r2SCAN run on SrIrInGa [R3m] finished: CIELAB lightness L* = 80, CIELAB a* = 1, b* (CIELAB color) = 1, C* value in CIELAB color space = 2
r2SCAN run on Y3ScO [Pm-3m, No. 221] finished: nearest-neighbour Y–O distance = 2.45 Å, nearest-neighbour Y–Sc distance = 3.46 Å
r2SCAN run on RbK2AgF6 [P21/c] finished: zz component of the Rb electric-field-gradient tensor in its principal axis system = -4.29 ×10²¹ V/m², electric field gradient asymmetry η at the rubidium nucleus = 0.36, magnitude of e²qQ/h at the Rb site = 13.9 MHz, frequency of the uppermost Rb NQR line = 7.07 MHz, zz component of the K electric-field-gradient tensor in its principal axis system = 1.66 ×10²¹ V/m², electric field gradient asymmetry η at the potassium nucleus = 0.88
r2SCAN run on NiPd2Sb4 [C2/m, No. 12] (remark: metallic, and in good metals electrons carry most of the heat) finished: Pugh's ductility index (B/G) = 2.45, P-wave velocity VP = 4.10 km s⁻¹, sound velocity vT (shear mode) = 2.11 km s⁻¹, average speed of sound = 2.36 km s⁻¹, T_Debye = 255 K, minimum phonon thermal conductivity = 0.61 W m⁻¹ K⁻¹